Computed values

compound; symmetry; system; functional; remark; result
Nb2Co2GaBi; I-42d; -; r2SCAN; doubtful; hole effective mass (harmonic mean over directions) 0.807 m_e
titanium cobalt iridium phosphide Ti4Co3IrP4; P-43m; -; r2SCAN; doubtful; hole effective mass (harmonic mean over directions) 0.642 m_e
CH3Cl; P21/c; at 2 GPa; rev-vdW-DF2; doubtful; hole effective mass (harmonic mean over directions) 2.531 m_e
lithium tantalum iodide LiTaI6; C2/m; -; r2SCAN+D3(BJ); -; hole effective mass (harmonic mean over directions) 0.662 m_e
copper aluminum indium selenide CuAl3In2Se8; P-4; -; HLE16; -; "hole effective mass (harmonic mean over directions) 1.742 m_e; 50th-percentile optical transition energy 5.900 eV"
CaTiGe2O7; C2; -; BEEF-vdW; doubtful; hole effective mass (harmonic mean over directions) 2.417 m_e
ScSeTe; P-1; -; r2SCAN; -; "hole effective mass (harmonic mean over directions) 0.218 m_e; G_H 24.42 GPa; Hill-averaged Young's modulus 62.17 GPa; ν_VRH 0.273; aggregate compressional wave velocity V_P 3.876 km/s"
C6Al2Cl10N2S4; P-1; at 6 GPa; r2SCAN+D3(BJ); doubtful: the cell isn't fully relaxed; hole effective mass (harmonic mean over directions) 3.784 m_e